First-principles data

In2GaP2As [Imm2] | PET-MAD-S 1.6 (machine-learned potential) | atomic volume 24.7 Å3/atom
ZrSi$_2$CGe$_2$ [Imm2, #44] | PBE | incompressibility 91 GPa
HgZnS2 [R3m] | PBE | harmonic mean of the directional hole effective masses 0.147 m₀
PdPtBiSn [P3m1, #156], 1/1 superlattice | r²SCAN | formation energy per atom -0.41 eV/atom